Calculated properties

With r2SCAN+rVV10 shifted to the HSE06 gap, we obtain for C₁₈H₁₆N₂O (P1̄) a computed optical absorption onset relative to Eg of 0.24 eV.